Calculated properties

Formula & Space group & Case & Method & Remark & Result \\
\hline
gaseous SiF2(NEtMe) & - & name: (ethylmethylamido)difluorosilicon & binary-encounter-Bethe (BEB) theory on G0W0 levels//ωB97X-D3(BJ) & this method missed its lab check & peak electron-impact total ionization cross section (TICS) 15.6 Å² \\
2H-aluminium nitride & - & yttrium substituting for aluminum (Y$_\text{Al}$), charge +1, spin 1/2, about Cs symmetry, nucleus: Al with 4 N at 1.85 to 1.91 Å, 1.91 Å from the atom with the most spin, mean of 2 alike & DD-PBE0 on HSE06 geometries & - & ²⁷Al nuclear quadrupole coupling constant (NQCC) 7.84 MHz; integrated spin magnetization in the atom's Voronoi volume -0.006 electrons \\
first transition state for Si-N bond cleavage by F⁻ in the SiCN cluster model Si(OH)$_{3}$-N(CH$_{3}$)SiH$_{3}$ in water & - & 3 further explicit waters, etchant at 1 mol/L, associative path; at this point: Si-F forms & B3LYP-D4/C-PCM & - & Si-N bond distance (bond to the leaving group) 1.733 Å; unsigned wavenumber of the imaginary mode 120 cm^-1; Si···F distance for the bond being formed 2.147 Å; angle between the forming bond and the leaving-group bond 78 ° \\
zinc-blende GaAs & F-43m & B on Ga's site next to Ga on As's site, charge +1, spin 1/2, about Cs symmetry, nucleus: B with 1 Ga at 2.09 Å and 3 As at 2.14 to 2.16 Å, part of the defect, 2.09 Å from the atom with the most spin & HSE06 & probably depends on the cell's size; in a test radical the isotropic part was over 25% off the all-electron value & smallest-magnitude principal value of the ¹¹B hyperfine tensor -11.7 MHz; intermediate-magnitude principal value of the ¹¹B hyperfine tensor -12.1 MHz; largest-magnitude principal value of the ¹¹B hyperfine tensor -13.0 MHz; core polarisation term of the ¹¹B isotropic HFCC 0.89 MHz \\
O vacancy near the interface of amorphous Al$_{2}$O$_{3}$ on the (001) surface of bixbyite In$_{2}$O$_{3}$ & - & site in the amorphous Al$_{2}$O$_{3}$ film, 1.1 Å off interface 2, bonds to 3 aluminum and 1 indium & HSE06 & one site in one model; shallow levels aren't counted; a nearby site is lower; a lower state of another sort isn't counted; a lower structure may be missing & charge state stable throughout the bixbyite In$_{2}$O$_{3}$ bandgap 2 e \\
SiCl$_{4}$* → SiCl$_{3}$* + Cl* over Ni-terminated δ-Ni$_{2}$Si(100) (axes b < a < c) in the presence of 15.3 Si per nm² & - & supercell area of 1.05 nm² & rev-vdW-DF2 & not checked against measurements & Δ$_{r}$E for separately adsorbed species -0.90 eV \\
amorphous In-Zn-O with In:Zn = 2:1 & - & O atom (bonded to 3 In and 1 Zn; 3.92 Å from the defect) at an O vacancy holding two H (charge 0; as two H on metals; the missing O was bonded to 4 In; nearest metals In at 2.1 Å, In at 2.3 Å, In at 2.4 Å, In at 2.8 Å and Zn at 3.7 Å) & HSE06 on r2SCAN geometries & such values missed their lab check; a learned potential made the glass; the sign means little, as η is near 1 & ¹⁷O quadrupolar coupling constant C_Q -3.38 MHz \\
amorphous In-Ga-O with In:Ga = 3:1 & - & In atom (bonded to 6 O at 2.10 to 2.33 Å), no defects, quench #7 & HSE06 on r2SCAN geometries & such values missed their lab check, which had only other elements; a learned potential made the glass & ¹¹⁵In quadrupole coupling C_Q (eQV_zz/h) 246 MHz \\
reaction Ni(CH3CH(CH2)CH3)Cl* → Ni(CH3C(CH2)CH3)Cl* + H* on Al-terminated NiAl(100) & - & - & harmonic transition-state theory on r2SCAN+rVV10//rev-vdW-DF2 & the same calculation in rev-vdW-DF2 missed its lab check on barriers; the barrier may be too low, as DFT didn't follow the whole path & log10 of the rate constant of the forward reaction in s⁻¹ at 200 °C 11.0; log10 of the rate constant of the forward reaction in s⁻¹ at 300 °C 11.4; log10 of the rate constant of the forward reaction in s⁻¹ at 400 °C 11.6 \\
AsGaIn≡As• near Al$_{2}$O$_{3}$ on As-terminated In$_{0.5}$Ga$_{0.5}$As(001) & - & 1.4 Å into the In0.5Ga0.5As from interface 2, the lower As-terminated (001) face of In0.5Ga0.5As against Al2O3, total charge 0, reaction: among the atoms of As-H + HCl, a step that breaks As-H, As-H and Ga-As and forms As-As and H-H & r2SCAN & one path at one site in one model; a more direct path may be much lower; not checked against measurements & relative energy of the transition structure (zero: neutral passivated defect alone + gaseous HCl) 0.94 eV \\
single zinc adatom at the B-type step edge, with its triangular microfacet, on hafnium (0001) & - & - & r2SCAN+rVV10 & this method missed its lab check on metal adatoms; the slab's magnetism may be an artefact & E$_{ad}$ at the lower side of the step edge (isolated-atom reference, negative = stable) -2.459 eV \\
adsorbate-free Si(001)-(2 × 1) & - & reaction GeH3C4H9(g) → GeH2C4H9* + H* (dissociative adsorption) at neighbouring atoms of two dimers in one row (bare Si and bare Si), cell area 2.36 nm² & r2SCAN+rVV10 & a state with two lone dangling bonds may have a lower, spin-polarized form & change in the outward cell dipole on forming the adsorbed products, relative to the surface before the step 0.36 e Å \\
ZnEt2 adsorbed on 4H-SiC(000-1), with one H on each top C atom & - & 1.02 intact molecules per nm² & ωB97M-V//r2SCAN+rVV10 & not checked against measurements & adsorption energy, negative when adsorption is favourable -0.57 eV \\
unsupported (-111) nanosheet comprising 6 cationic layers of m-Hf$_{0.5}$Zr$_{0.5}$O$_{2}$ (P21/c) & - & Hf/Zr alternating planes, non-passivated, 2 Sm_Hf and 1 V_O in each 44 Å² cell, dopants placed in the second cation layer & r2SCAN+rVV10 & not checked against measurements; includes a move of the O vacancy to the surface & mean effective coordination number (ECoN) of Sm 7.2; ⟨d$_{bond}$⟩ of Sm 2.341 Å; mean Bader charge q$_{B}$ of samarium 2.14 e; nearest-neighbor Sm–Sm distance 3.67 Å; min. V_O–Sm spacing 4.57 Å; mean change in the vectors of bonds distant from the dopant sites 0.07 Å \\
Ru & P63/mmc & cleavage through a sheet of Cu on Ru sites in the (0001) plane, 7.9 Cu per nm² or 1 per 2 primitive cells of the plane, neutral cell, cut between atomic planes 2.13 Å apart & PBEsol on rescaled r2SCAN geometries & the same calculation in r2SCAN missed its lab check; may be of another magnetic state & change in relaxed cleavage energy per copper atom (energy of segregation from the crystal to the cleaved surface, negative means embrittlement) -0.81 eV; relative change in relaxed work of separation with respect to the pure crystal -16.8 % \\
wet-etch step in which aqueous F⁻ breaks the Si-N bond of the SiCN cluster model SiF$_{3}$-N(CH$_{3}$)SiH$_{3}$ & - & 3 additional explicit water molecules, 1 M etchant, associative mechanism & r2SCAN-D4/SMD//B3LYP-D4 & this method missed its lab check; no saddle was found, so a constrained structure stands in for it; in ωB97M-V/SMD it lies below a neighboring minimum, so is no barrier from that side & Gibbs free energy change at 25 °C from the separated reactants to transition state 1 (Si-F bond-forming step) 28.9 kJ mol⁻¹ \\
amorphous Ga-Zn-O with Ga:Zn = 5:1 & - & Ga atom (bonded to 4 O at 1.82 to 1.86 Å), no defects, quench #4 & r2SCAN & such values missed their lab check; a learned potential made the glass & quadrupole interaction constant C_Q of the ⁷¹Ga nucleus -13.0 MHz; η (EFG) 0.84 \\
hydroxylated bixbyite In$_{2}$O$_{3}$(111) with 3.4×10¹⁴ cm⁻² bridging OH groups & - & reaction O-InMe2* + OH → O-InMe(OH)* + Me (ligand's substitution by a radical; following O-H* + InMe3 → O-InMe2* + CH4; the grafted In is bonded to one O and one OH of the surface), 1.78 nm² supercell & HSE06-D3(BJ)//r2SCAN+rVV10 & not checked against measurements; a barrierless path may exist; a lower path may exist & transition-state energy relative to the separated reactants -0.88 eV; reverse activation energy from the adsorbed products 0.29 eV \\
β-phase Ga$_{2}$O$_{3}$(010) surface after hydroxylation, with areal densities of 5.8 nm⁻² for terminal OH and 5.8 nm⁻² for bridging OH & - & reaction OH* + tBuOH → OtBu* + H2O (surface group's replacement), 1.37 nm² supercell & r2SCAN+rVV10 & not checked against measurements; the barrier may be largely the molecule's release from another site & energy barrier measured from the adsorbed state 0.90 eV; transition-state energy relative to the separated reactants -0.21 eV; reverse activation energy from the adsorbed products 0.75 eV; overall energy barrier including desorption (largest rise from any state to a later one) 1.01 eV \\
alpha-aluminum(III) oxide & - & yttrium-carbon pair (Y$_\text{Al}$–C$_\text{O}$), charge 0, spin 1, about C1 symmetry, nucleus: O with 3 Al at 1.83 to 2.02 Å and 1 Y at 2.26 Å, 2.69 Å from the atom with the most spin & HSE06 & - & p-orbital spin population in the atom's PAW sphere 0.040 electrons \\
wurtzite gallium mononitride & - & beryllium-aluminum pair (Be$_\text{i}$–Al$_\text{Ga}$), charge +2, Cs symmetry, local vibrational mode: the 6th highest of 10 found about its light atoms, in a phonon gap & r2SCAN & further local modes may be missing & proportion of the vibrational mode's kinetic energy localised on the aluminum of the defect 0.03; vibration angle of the defect's Be atom with respect to the c-axis 26 ° \\
H_i in a-In-Si-O (In:Si = 14:1) & - & 152-atom supercell, sample 2 & DD-PBE0 + transition-state theory with r2SCAN prefactors & a learned potential made the glass; the activation energy is too high, to judge by measurements on In-Ga-Zn oxides & log10 diffusion coefficient (cm²/s) of the defect with charge +1 at T = 100 °C -16.7; log10 diffusion coefficient (cm²/s) of the defect with charge +1 at T = 200 °C -13.7; log10 diffusion coefficient (cm²/s) of the defect with charge +1 at T = 300 °C -11.6; log10 diffusion coefficient (cm²/s) of the defect with charge +1 at T = 400 °C -10.2 \\
glassy SnO$_{2}$ & - & one Kr atom, lowest-energy site in one cell, centered 1.86 Å from the nearest atom of the pristine glass, shortest contact Kr–O 2.63 Å & rev-vdW-DF2 on r2SCAN+rVV10 geometries & not checked against measurements; a learned potential made the glass & solution energy E$_{sol}$ (gas-phase reference, negative = bound) 3.19 eV \\
single Ge atom adsorbed on clean TiN(111) with Ti as the outermost layer & - & - & RPBE & the same calculation in r2SCAN+rVV10 missed its lab check on barriers; the program warned about an electronic state; the slab's magnetism may be an artefact & minimum activation energy for surface diffusion by hopping 0.218 eV \\
third transition state in the aqueous cleavage of the Si-O bond of SiF3-OSiH3 (a cluster model of SiO2) by water (helped by acetic acid) & - & 3 further explicit waters, etchant at 1 mol/L, associative path; at this point: 2 H transfers & B3LYP-D4/C-PCM & - & Si-O bond distance (bond to the leaving group) 1.830 Å; unsigned wavenumber of the imaginary mode 726 cm^-1 \\
defect complex of an oxygen vacancy and an added hydrogen atom near the a-Al$_{2}$O$_{3}$/a-SiO$_{2}$ heterointerface & - & 2.1 Å from interface 1 on the amorphous Al$_{2}$O$_{3}$ side & r2SCAN & one site in one model; a metastable level in HSE06; the glass itself may hold the carrier; the passivant doesn't stay bonded at the defect; its depth differs with its charge; the same calculation in HSE06 missed its lab check & (+2/+1) charge transition level above the VBM of amorphous Al$_{2}$O$_{3}$ 0.01 eV \\
amorphous In-Zn-O with In:Zn = 1:2 & - & Zn atom (bonded to 5 O at 1.95 to 2.46 Å), no defects, quench #4 & r2SCAN & such values missed their lab check; a learned potential made the glass & ⁶⁷Zn quadrupole coupling C_Q (eQV_zz/h) -17.0 MHz; η (EFG) 0.75 \\
molybdenum (Mo) & Im-3m, No. 229 & pair of substitutional Al and S atoms on the Mo sublattice, 108 sites, pair separation 5.11 Å, site-to-site distance 5.23 Å, zero shared host neighbours & PBEsol on rescaled r2SCAN geometries & the same calculation in r2SCAN missed its lab check on indium's pairs in Cu and Ag; may not be converged with the k-mesh & binding energy (positive for attraction) 0.032 eV \\
O_i near the a-HfO$_{2}$/a-InGaZn$_{4}$O$_{7}$ interface & - & 1.0 Å from interface 2 in a-InGaZn$_{4}$O$_{7}$, bonded to 2 O for q = +2 and to 2 Hf + 1 Zn for q = -2, E$_{F}$ at the VBM of a-InGaZn$_{4}$O$_{7}$, relative to O$_{2}$ molecules & HSE06 & one site in one model; the defect moves or rebonds away from this site; not checked against measurements & formation energy (q = 0) 0.74 eV \\
non-crystalline In–Ga–Zn oxide with [In]:[Ga]:[Zn] = 1:1:2 & - & In atom (bonded to 5 O; to 6 O without the defect; 2.02 Å from the defect) at an O vacancy with one H 2.4 Å away (charge -1; as H on metal; the missing O was bonded to 1 In, 1 Ga and 2 Zn; the metals nearest to the vacant site are Zn at 1.5 Å, Zn at 1.6 Å, In at 2.0 Å, Ga at 3.0 Å and Ga at 3.6 Å) & r2SCAN & such values missed their lab check, which had only other elements; a learned potential made the glass; it may ionize in a larger cell; metals trap two of the electrons, and in HSE06 such forms are almost never as stable as charge +1; includes a lasting rearrangement of the glass & ¹¹⁵In quadrupole coupling C_Q (eQV_zz/h) -317 MHz; η (EFG) 0.70 \\
ordered Hf$_{0.5}$Zr$_{0.5}$O$_{2}$ & Pc, No. 7 & silicon-scandium pair (Si$_\text{Hf}$–Sc$_\text{Hf}$), polar orthorhombic phase, Hf and Zr in alternate (001) planes, charge 0, spin 1/2, about C1 symmetry, nucleus: Zr with 7 O at 2.01 to 2.50 Å, 2.5 Å from the atom with the most spin & HSE06 & a lower, rearranged state exists & e²qQ/h (⁹¹Zr) -63.5 MHz; quadrupole asymmetry parameter 0.34; integrated spin magnetization in the atom's Voronoi volume -0.004 electrons; s-orbital spin population in the atom's PAW sphere -0.001 electrons; d contribution to the site's PAW-sphere spin magnetisation -0.002 electrons \\
the gas-phase protolysis SiH(N(CH3)2)3 + PH3 → CH3N(CH3)Si(N(CH3)2)(PH2)N(CH3)CH3 + H2 & - & - & ωB97X-D3(BJ) & - & r(Si–H) of the reacting bond in the first reactant 1.49 Å; Si–H Mayer bond order in the first reactant (reacting bond) 0.97; Hirshfeld charge of Si in the first reactant 0.41 e; bond distance d(H–P) (reactant 2, reacting bond) 1.42 Å; MBO(H–P) for the reacting bond in the second reactant 0.98 \\